| compound | system | functional | remark | result |
|---|---|---|---|---|
| single Ru atom on suspended single-layer 1H-MoS$_{2}$ with one V_S in the top face | adsorption from the upper side, 80 sheet atoms per supercell | r2SCAN+rVV10 | - | HOMO energy referenced to vacuum at the atom-bearing face -5.37 eV; LUMO energy relative to the vacuum level on the atom's side -4.35 eV |
| free-standing monolayer 1H-WSe2 with one Se vacancy in the upper face | in a periodic sheet of 80 atoms | r2SCAN+rVV10 | - | highest filled level relative to the vacuum (upper face) -5.37 eV; lowest empty level relative to the vacuum (upper face) -4.03 eV |
| single Ta atom on a freestanding h-BN sheet, one layer thick, with one B atom removed | adsorption geometry, 71-atom sheet under periodic boundary conditions | HSE06+rVV10 on r2SCAN+rVV10 geometries | - | HOMO energy referenced to vacuum at the atom-bearing face -3.85 eV; LUMO energy relative to the vacuum level on the atom's side -2.17 eV |
| Fe adatom on free-standing 1H-MoS$_{2}$ monolayer with a Mo monovacancy | adsorption geometry, 80-atom sheet under periodic boundary conditions | HSE06+rVV10 on r2SCAN+rVV10 geometries | - | HOMO energy referenced to vacuum at the atom-bearing face -5.92 eV; LUMO energy relative to the vacuum level on the atom's side -5.07 eV |
| single Ti atom on suspended single-layer 1H-MoSe$_{2}$ with one V_Se in the top face | adsorption from the upper side, 80 sheet atoms per supercell | HSE06+rVV10 on r2SCAN+rVV10 geometries | - | HOMO energy referenced to vacuum at the atom-bearing face -5.52 eV; LUMO energy relative to the vacuum level on the atom's side -3.70 eV |
| free-standing monolayer 1T-HfS2 with two S vacancies, one in each face and as close as they can be | in a periodic sheet of 46 atoms | r2SCAN+rVV10 | the spin state depends on the k-mesh | highest occupied level relative to vacuum -5.05 eV; E$_{LUMO}$ − E$_{vac}$ -4.95 eV |
| one Mg atom on free-standing pristine monolayer 1H-MoSe2 | where it lands, in a periodic sheet of 81 atoms | HSE06+rVV10 on r2SCAN+rVV10 geometries | - | HOMO energy referenced to vacuum at the atom-bearing face -4.57 eV; LUMO energy relative to the vacuum level on the atom's side -3.78 eV |
| single Cu atom on suspended single-layer 1H-WSe$_{2}$ with one V_Se in the top face | adsorption from the upper side, 80 sheet atoms per supercell | HSE06+rVV10 on r2SCAN+rVV10 geometries | - | HOMO energy referenced to vacuum at the atom-bearing face -4.87 eV; LUMO energy relative to the vacuum level on the atom's side -4.00 eV |
| Zr/1H-WS$_{2}$ free-standing monolayer with one S2 double vacancy, both S atoms of a column removed (one Zr atom) | adsorption geometry, 79-atom sheet under periodic boundary conditions | HSE06+rVV10 on r2SCAN+rVV10 geometries | - | HOMO energy referenced to vacuum at the atom-bearing face -5.51 eV; LUMO energy relative to the vacuum level on the atom's side -3.69 eV |
| free-standing monolayer 1H-WS2 with a vacancy of one W and three of its S neighbours (cut from the upper face) | 77-atom periodic supercell | HSE06+rVV10 on r2SCAN+rVV10 geometries | - | highest filled level relative to the vacuum (upper face) -5.92 eV; lowest empty level relative to the vacuum (upper face) -4.55 eV |
| Pt adatom on freestanding pristine 1H-MoS$_{2}$ monolayer, biaxially stretched by 4% | adsorption geometry, 81-atom sheet under periodic boundary conditions | r2SCAN+rVV10 | - | HOMO energy referenced to vacuum at the atom-bearing face -5.68 eV; LUMO energy relative to the vacuum level on the atom's side -4.86 eV |
| single Co atom on a freestanding h-BN sheet, one layer thick, with one B atom removed | adsorption geometry, 71-atom sheet under periodic boundary conditions | HSE06+rVV10 on r2SCAN+rVV10 geometries | - | HOMO energy referenced to vacuum at the atom-bearing face -6.26 eV; LUMO energy relative to the vacuum level on the atom's side -2.65 eV |
| single Ca atom on freestanding 1H-MoS$_{2}$ monolayer with two adjacent S vacancies in the top S layer | adsorption from the upper side, 79 sheet atoms per supercell | HSE06+rVV10 on r2SCAN+rVV10 geometries | - | HOMO energy referenced to vacuum at the atom-bearing face -5.12 eV; LUMO energy relative to the vacuum level on the atom's side -4.09 eV |
| single Rh adatom on a free-standing pristine GaS monolayer | adsorption geometry, 64-atom sheet under periodic boundary conditions | r2SCAN+rVV10 | - | HOMO energy referenced to vacuum at the atom-bearing face -5.35 eV; LUMO energy relative to the vacuum level on the atom's side -4.61 eV |
| Li on free-standing pristine 1L h-BN under +2% biaxial strain (tensile) | adsorption geometry, 72-atom sheet under periodic boundary conditions | r2SCAN+rVV10 | - | HOMO energy referenced to vacuum at the atom-bearing face -2.93 eV; LUMO energy relative to the vacuum level on the atom's side -1.73 eV |
| Re adatom on free-standing h-BN monolayer containing a four-atom nanopore (one N and its three nearest neighbours) with O in place of its 6 rim atoms | adsorption geometry, 68-atom sheet under periodic boundary conditions | HSE06+rVV10 on r2SCAN+rVV10 geometries | - | HOMO energy referenced to vacuum at the atom-bearing face -4.21 eV; LUMO energy relative to the vacuum level on the atom's side -1.61 eV |
| one In atom on free-standing monolayer 1H-MoSe2 with O in place of one Se of the upper face | where it lands from above, in a periodic sheet of 81 atoms | r2SCAN+rVV10 | the spin state depends on the k-mesh | HOMO energy referenced to vacuum at the atom-bearing face -3.96 eV; LUMO energy relative to the vacuum level on the atom's side -3.85 eV |
| one Ta atom on free-standing monolayer 1T-PtS2 with two S vacancies, one in each face and as close as they can be | where it lands, in a periodic sheet of 46 atoms | r2SCAN+rVV10 | - | HOMO energy referenced to vacuum at the atom-bearing face -5.35 eV; LUMO energy relative to the vacuum level on the atom's side -4.95 eV |
| one Zn atom on free-standing monolayer 1H-MoS2 with one S vacancy in the upper face | where it lands from above, in a periodic sheet of 80 atoms | r2SCAN+rVV10 | - | HOMO energy referenced to vacuum at the atom-bearing face -5.52 eV; LUMO energy relative to the vacuum level on the atom's side -4.72 eV |
| one Sn atom on substrate-free monolayer 1H-MoSe$_{2}$ with a Mo-centred vacancy including three of its first-shell Se atoms (cut from the top face) | adsorption from the upper side, 77 sheet atoms per supercell | r2SCAN+rVV10 | - | HOMO energy referenced to vacuum at the atom-bearing face -5.16 eV; LUMO energy relative to the vacuum level on the atom's side -4.66 eV |
| one Mn atom on free-standing monolayer h-BN with a six-atom hole (one ring) whose 6 rim atoms each carry one H | where it lands, in a periodic sheet of 72 atoms | HSE06+rVV10 on r2SCAN+rVV10 geometries | - | HOMO energy referenced to vacuum at the atom-bearing face -4.71 eV; LUMO energy relative to the vacuum level on the atom's side -1.59 eV |
| one Zr atom on free-standing monolayer 1H-MoS2 with one S vacancy in the upper face | where it lands from above, in a periodic sheet of 80 atoms | HSE06+rVV10 on r2SCAN+rVV10 geometries | - | HOMO energy referenced to vacuum at the atom-bearing face -5.87 eV; LUMO energy relative to the vacuum level on the atom's side -3.90 eV |
| isolated Pt atom on suspended pristine single-layer h-BN | adsorption geometry, 72-atom sheet under periodic boundary conditions | r2SCAN+rVV10 | - | HOMO energy referenced to vacuum at the atom-bearing face -5.37 eV; LUMO energy relative to the vacuum level on the atom's side -3.27 eV |
| Ta adatom on suspended single-layer 1H-MoS$_{2}$ with a single Nb_Mo substitution | adsorption geometry, 81-atom sheet under periodic boundary conditions | HSE06+rVV10 on r2SCAN+rVV10 geometries | - | HOMO energy referenced to vacuum at the atom-bearing face -4.92 eV; LUMO energy relative to the vacuum level on the atom's side -4.12 eV |
| one Ni atom on free-standing monolayer 1H-MoTe2 with one Te vacancy in the upper face | where it lands from above, in a periodic sheet of 62 atoms | HSE06+rVV10 on r2SCAN+rVV10 geometries | - | HOMO energy referenced to vacuum at the atom-bearing face -5.28 eV; LUMO energy relative to the vacuum level on the atom's side -4.00 eV |
| one Ru atom on free-standing monolayer 1T-HfS2 with one S vacancy in the upper face | where it lands from above, in a periodic sheet of 47 atoms | r2SCAN+rVV10 | - | HOMO energy referenced to vacuum at the atom-bearing face -5.85 eV; LUMO energy relative to the vacuum level on the atom's side -4.91 eV |
| single Ga atom on freestanding 1T-HfS$_{2}$ monolayer with one S vacancy in the top S layer | adsorption from the upper side, 47 sheet atoms per supercell | r2SCAN+rVV10 | the spin state depends on the k-mesh | HOMO energy referenced to vacuum at the atom-bearing face -5.05 eV; LUMO energy relative to the vacuum level on the atom's side -4.96 eV |
| single Na atom on freestanding 1H-WSe$_{2}$ monolayer with two adjacent Se vacancies in the top Se layer | adsorption from the upper side, 79 sheet atoms per supercell | r2SCAN+rVV10 | - | HOMO energy referenced to vacuum at the atom-bearing face -4.32 eV; LUMO energy relative to the vacuum level on the atom's side -3.82 eV |
| one K atom on free-standing monolayer 1H-WSe2 with a vacancy of one W and all its six Se neighbours | where it lands, in a periodic sheet of 74 atoms | r2SCAN+rVV10 | - | HOMO energy referenced to vacuum at the atom-bearing face -4.92 eV; LUMO energy relative to the vacuum level on the atom's side -4.73 eV |
| Au single atom + 2 V_S2 (adjacent columns) in free-standing 1H-MoS$_{2}$ monolayer | adsorption geometry, 77-atom sheet under periodic boundary conditions | HSE06+rVV10 on r2SCAN+rVV10 geometries | - | HOMO energy referenced to vacuum at the atom-bearing face -5.88 eV; LUMO energy relative to the vacuum level on the atom's side -4.82 eV |
| single Sb atom on freestanding 1T-SnS$_{2}$ monolayer with one S vacancy in the top S layer | adsorption from the upper side, 47 sheet atoms per supercell | HSE06+rVV10 on r2SCAN+rVV10 geometries | - | HOMO energy referenced to vacuum at the atom-bearing face -6.46 eV; LUMO energy relative to the vacuum level on the atom's side -5.47 eV |
| one Ni atom on unsupported monolayer h-BN with a hole formed by removing one N and its three neighbours, its 6 rim atoms each bonded to one H | adsorption geometry, 74-atom sheet under periodic boundary conditions | r2SCAN+rVV10 | - | HOMO energy referenced to vacuum at the atom-bearing face -4.24 eV; LUMO energy relative to the vacuum level on the atom's side -2.89 eV |